Calculated properties

1. Ti2Si2O7 [No. 12]: GW (G0W0@r2SCAN) theoretical energy band gap 3.10 eV